Calculated properties

| Formula | System | Method | Largest C-Ir-Cl angle [degrees] |
|---|---|---|---|
| gaseous IrCl(CO)3 | name: tricarbonylchloroiridium | ωB97X-D3(BJ) | 180 |